Computed values

DFT-r2SCAN predicts that orthorhombic Pd$_{3}$InBi$_{2}$ (space group Cmcm, no. 63) has an occupation n_6s per Bi atom of 1.8, a Bi 6s-band center vs. E$_{F}$ (occupied states) of -11.07 eV, an occupation n_6p per Bi atom of 3.1 and a Bi 6p-band center vs. E$_{F}$ (occupied states) of -3.22 eV.

DFT-r2SCAN predicts that orthorhombic Zr$_{2}$CoB$_{6}$ (space group Pbam, no. 55) has a Zr-4d N(E$_{F}$) per eV per Zr atom of 0.25, a Co-3d N(E$_{F}$) per eV per Co atom of 0.54 and a B-2p N(E$_{F}$) per eV per B atom of 0.056.

r2SCAN shifted to the HSE06 gap gives rhombohedral Pb$_{2}$EuSbO$_{6}$ (space group R$\bar{3}$, no. 148) a n(0) of 2.18, a clamped-ion dielectric permittivity ε(∞) of 4.74, a refractive index at 589 nm of 2.28, a long-wavelength refractive-index anisotropy of 0.023, a birefringence Δn at 589 nm of 0.057 and an optical absorption edge at 1 μm⁻¹ (direct transitions only) of 2.61 eV.

r2SCAN shifted to the HSE06 gap gives monoclinic Li$_{5}$ReO$_{6}$ (space group C2/m, no. 12) a principal index of refraction at λ = 589 nm with vibration direction 51° from c of 2.28, a RI at 589 nm (along b) of 2.29 and a refractive index at 589 nm for light polarized at 31° to a of 2.33.

r2SCAN+rVV10 gives KIn4I5 (space group I4/m) a volume of 41.3 Å^3/atom.

DFT-r2SCAN predicts that monoclinic Ba$_{8}$Au$_{2}$S (space group C2/m, no. 12) has a net magnetization of 0.16 μB per atom.

DFT-r2SCAN predicts that orthorhombic Y$_{2}$Pd$_{3}$Pt$_{3}$ (space group Pmmm, no. 47) has an unscreened free-electron (Drude) plasma energy of 4.77 eV, a minimum unscreened plasma energy over polarizations of 4.12 eV, a lowest plasmon energy of 20.07 eV, a total solar absorptance of an opaque surface of 47 %, a luminous transmittance of a 10 nm thick film of 15 % and a hyperbolic spectral bandwidth Δ(ħω) of 0.00 eV.

DFT-r2SCAN predicts that orthorhombic Sc$_{6}$In$_{5}$Al (space group Cmmm, no. 65) has an electronic density of states at the Fermi level N(E$_{F}$) of 0.55 per eV per atom.

DFT-r2SCAN gives hexagonal YNi$_{6}$Ga$_{4}$ (space group P$\bar{6}$m2, no. 187) a volume of 13.5 Å^3/atom.

DFT-r2SCAN gives Ni3Sn-type La$_{3}$Al (space group P6$_{3}$/mmc, no. 194) a volume of 30.9 Å^3/atom.

DFT-r2SCAN gives cubic ZrNiPdGa (space group F$\bar{4}$3m, no. 216) an imaginary part of the interband dielectric function at 3 eV of 12 and an imaginary part of the interband dielectric function at 5 eV of 11.

r2SCAN with spin–orbit coupling gives SiAs2 (space group Pnma) an energy separation of the spin-split valence bands of 0.00 meV, a spin-splitting parameter α of the valence band of 0.00 eV Å, a conduction-electron spin splitting of 0.00 meV and a SOC-induced spin-splitting parameter α (conduction band) of 0.00 eV Å.

DFT-r2SCAN gives rhombohedral BaPb$_{3}$ (space group R$\bar{3}$m, no. 166) an electronic density of states at the Fermi level N(E$_{F}$) of 0.49 per eV per atom.

DFT-r2SCAN predicts that tetragonal La$_{10}$Sn$_{4}$N$_{3}$ (space group I4/mmm, no. 139) has a lightness (L*) of 72, a CIELAB a* of 0.00, a CIELAB b* of 3 and a CIELAB chroma C* of 3.

DFT-r2SCAN gives trigonal La$_{2}$Ag$_{2}$SnSi (space group P3m1, no. 156) an occupation n_5s per Sn atom of 1.4, a Sn 5s-band center vs. E$_{F}$ (occupied states) of -7.67 eV, an occupation n_5p per Sn atom of 3.2, a Sn 5p-band center vs. E$_{F}$ (occupied states) of -2.07 eV, an occupation n_3p per Si atom of 3.2 and a Si 3p-band center vs. E$_{F}$ (occupied states) of -2.16 eV.

r2SCAN with spin–orbit coupling gives YAGG (Y$_{3}$Ga$_{3}$Al$_{2}$O$_{12}$) a r²SCAN energy gap with spin-orbit interaction of 4.63 eV.